Calculated properties

We ran r2SCAN+rVV10 on a single Rh adatom at an A step (with a square microfacet), with Al in every second site of its edge, of Rh(111) (remark: this method missed its lab check on metal adatoms; the slab's magnetism may be an artefact; the added element's arrangement is assumed) and found that its E_ads at the step foot (vs. free atom, negative = bound) is -5.528 eV.
We ran DFT-HSE06 on a Ti interstitial in monoclinic hafnium oxide (P21/c) (net spin 0 μB at charge +2 and 1 μB at charge +1) (remark: the spin is unsure; a lower electronic state was found; such energies were too low in their lab check) and found that its vertical photoluminescence energy for electron capture at charge +2 is 0.72 eV and its optical ionization energy (vertical) for electron detrapping from charge +1 is 2.44 eV.
When the oxidative attack of aqueous HO2⁻ on the Ge–Si bond of the GeH2(SiH3)–SiH3 cluster model of SiGe (1 further explicit water, etchant at 1 mol/L, multistep oxidation) is calculated with ωB97M-V/SMD//B3LYP-D4 (remark: this method missed its lab check; the change with temperature is unreliable; with so few waters the separated reactants lie too high, so the etchant seems too reactive; ωB97M-V's barriers for Ge and SiGe are far above those from measured etch rates), the activation free energy at 80 °C (largest rise from the reactants or any earlier minimum) is 42.2 kJ mol⁻¹ and the log10 of the pseudo-first-order Eyring rate constant per bond in s⁻¹ at 80 °C and 1 mol/L etchant is 6.6.
We ran LAK with a full core hole on r2SCAN geometries on an O atom (neighbours Ga at 1.80 Å (which has 4 O), Zn at 1.93 Å (5 O), In at 2.10 Å (6 O)) in amorphous InGaZnO4 (cooled at 270 K/ps) (defect-free, quenched sample 2, 1 eV broadening, energy scale calibrated to ZnO's measured peak) (remark: not checked against measurements; a learned potential made the glass) and found that its σ_peak (O K-edge absorption, 1st of 2 peaks) is 1.02 Mb and its O K-edge XANES peak height (absolute cross section, 2nd of 2 peaks) is 0.50 Mb.
When the reaction Al(acac)Cl* → AlCl* + acac* on Al-terminated RuAl(100) (acac: acetylacetonate) is calculated with harmonic transition-state theory on optB88-vdW//rev-vdW-DF2 (remark: the same calculation in rev-vdW-DF2 missed its lab check on barriers), the base-10 logarithm of the forward reaction rate constant in s⁻¹ at 200 °C is -4.4, the base-10 logarithm of the forward reaction rate constant in s⁻¹ at 300 °C is -0.9, the base-10 logarithm of the forward reaction rate constant in s⁻¹ at 400 °C is 1.6 and the log10 of the reverse rate coefficient in s⁻¹ per surface site at 300 °C, for unit coverages of the reacting species is 12.2.
When the gas-phase oxidative addition RhCp + CH4 → RhH(CH3)Cp is calculated with ωB97M-V//ωB97X-D3(BJ), the quantum tunnelling correction factor at 100 °C from the Eckart model for the singlet pathway's highest transition state is 1.4, the quantum tunnelling correction factor at 200 °C from the Eckart model for the singlet pathway's highest transition state is 1.2, the quantum tunnelling correction factor at 300 °C from the Eckart model for the singlet pathway's highest transition state is 1.1 and the quantum tunnelling correction factor at 400 °C from the Eckart model for the singlet pathway's highest transition state is 1.1.
When gaseous IrCp(CO)2 (name: dicarbonyl(cyclopentadienyl)iridium) is calculated with ωB97M-V//ωB97X-D3(BJ), the C 2p character of the added electron's orbital in the geometry-optimised anion is 42 %, the Ir 5d character of the added electron's orbital in the geometry-optimised anion is 27 %, the C 2s character of the added electron's orbital in the geometry-optimised anion is 12 %, the O 2p character of the added electron's orbital in the geometry-optimised anion is 11 %, the fraction of the excess-electron orbital not spanned by the occupied free-atom shells at the anion equilibrium geometry is 8 % and the RMS orbital radius of the additional electron in the relaxed negative ion is 2.3 Å.
We ran DD-r2SCAN on interstitial N neighboring interstitial N in 2H-aluminum nitride (in its lowest form at each charge) (remark: not checked against measurements) and found that its minimum eigenvalue of the elastic dipole tensor P(q = +1), electron chemical potential at the VBM (positive for a defect that expands the host) is 16.1 eV, its intermediate principal value of the force dipole tensor (elastic dipole, positive for dilation of the crystal) in the +1 charge state, E_F at the valence band top is 18.8 eV and its largest elastic dipole eigenvalue at charge +1, Fermi energy at the valence-band maximum (positive if the lattice expands) is 41.3 eV.